According to r2SCAN meta-GGA, Hf6BSb2 in P-62m has a density of 12.41 g/cm³, an energy above competing phases of -12 meV/atom, a cohesive energy of 6.07 eV/atom and a states at Fermi level of 0.27 per eV per atom.

At the r2SCAN meta-GGA level, a RhGe contact to In2AsP (110) shows an interface energy of 0.593 J/m².

At the r2SCAN+rVV10 level, C2/m CuAl (001) on F-43m CuI (110) shows a shortest distance across of 2.49 Å and an interface dipole of -0.389 eV.

According to r2SCAN+rVV10, Fm-3m CdF2 (111) on C2/c PrNbO4 (110), lattice match 2 has a work of separation of 1.06 J/m², a shortest distance across of 2.22 Å and an interface dipole of 0.824 eV.

At the r2SCAN+rVV10 with HSE06 band edges level, the Fm-3m PbTe (100)/F-43m InSb (100) interface shows a valence offset (film less substrate) of -0.478 eV and a conduction offset (film less substrate) of -0.181 eV.

At the HSE06+SOC level, In0.1875Ga0.8125As0.25Sb0.75/In0.5Al0.5As0.5Sb0.5 grown on GaSb(001) shows an electron barrier from the first layer into the second of 0.298 eV, a hole barrier from the first layer into the second of 0.423 eV, a theoretical first layer's gap of 0.313 eV and a theoretical second layer's gap of 1.03 eV.

According to r2SCAN meta-GGA, a TiN contact to AlGaSb2 (110) has an interface energy of 1.61 J/m².

According to r2SCAN+rVV10 with HSE06 band edges, the Fd-3m MgAl2O4 (100)/R-3m LiCoO2 (10-14) interface has a valence offset (film less substrate) of -4.46 eV and a conduction offset (film less substrate) of -1.45 eV.

At the HSE06+SOC level, InxGa1−xAs (x = 0.5)/Al0.75Ga0.25As0.25Sb0.75 grown on InP(001) shows an electron barrier from the first layer into the second of 0.897 eV, a hole barrier from the first layer into the second of -0.312 eV, a theoretical first layer's gap of 0.652 eV and a theoretical second layer's gap of 1.24 eV.

At the r2SCAN+rVV10 with HSE06 band edges level, Pnma MgB4 (100) with a Fm-3m Pt (111) overlayer (remark: this method failed a lab check: a barrier's change between two metals on one substrate) shows an electron barrier of 1.26 eV and a hole barrier of -0.591 eV.

According to r2SCAN+rVV10, Fm-3m YB12 (110) on Fm-3m PbS (110) has a shortest distance across of 1.86 Å and an interface dipole of 1.64 eV.

According to r2SCAN+rVV10 with HSE06 band edges, a Hf (0001)/YF3 (111) stack has an electron barrier of 2.87 eV.

At the r2SCAN+rVV10 level, Fm-3m Rh(111) on P63/mmc Re(0001), fit 3 shows a work of separation of 5.26 J/m², a shortest distance across of 2.47 Å and a contact potential of 0.0589 eV.

According to r2SCAN+rVV10, P-3m1 MgI2 (0001) on F-43m GaAs (110), lattice match 3 has a work of separation of 0.168 J/m², a shortest distance across of 3.82 Å and an interface dipole of -0.124 eV.

At the r2SCAN+rVV10 with HSE06 band edges level, R-3m LiPb(11-20) on P63/mmc BN(0001) (remark: this method failed a lab check: a barrier's change between two metals on one substrate) shows an electron barrier of 2.31 eV and a hole barrier of 3.21 eV.

According to a dielectric-dependent hybrid+SOC, LaScxY1−xO3 (x = 0.25)/BiScxIn1−xO3 (x = 0.25) grown on BiSc0.25In0.75O3(001) has a hole barrier from the first layer into the second of -0.747 eV, a theoretical first layer's gap of 6.73 eV and a theoretical second layer's gap of 3.59 eV.

According to r2SCAN+rVV10 with HSE06 band edges, P4/mmm TiAl(101) on F-43m BeTe(110) (remark: this method failed a lab check: a barrier's change between two metals on one substrate) has an electron barrier of 1.16 eV and a hole barrier of 1.22 eV.

At the r2SCAN+rVV10 with HSE06 band edges level, the P42/mnm MgSb2O6 (100)/P42/mnm SnO2 (100) interface shows a valence offset (film less substrate) of -0.119 eV and a conduction offset (film less substrate) of 0.300 eV.

According to r2SCAN+rVV10 with HSE06 band edges, the P42/mnm SnO2 (110)/Cmcm Sr2Ta2O7 (010) interface, lattice match 2 has a valence offset (film less substrate) of -1.66 eV and a conduction offset (film less substrate) of -3.17 eV.

According to r2SCAN+rVV10, F-43m ZnS (100) on Pnma SrCO3 (100), lattice match 3 has a work of separation of 0.831 J/m², a shortest distance across of 1.97 Å and an interface dipole of 2.49 eV.

At the r2SCAN meta-GGA level, an Ir contact to Ge (100) shows an interface energy of 0.181 J/m².

At the r2SCAN+rVV10 level, P-6m2 TaN (10-10) on Fm-3m MgO (100) shows a shortest distance across of 2.06 Å and an interface dipole of 1.99 eV.

At the r2SCAN+rVV10 with HSE06 band edges level, the F-43m AlP (100)/P63mc ZnO (11-20) interface shows a valence offset (film less substrate) of 1.49 eV and a conduction offset (film less substrate) of 1.23 eV.

According to r2SCAN+rVV10, Fm-3m TiN (100) on P21/m MoTe2 (001) has a work of separation of 0.893 J/m², a shortest distance across of 2.82 Å and a contact potential of -1.91 eV.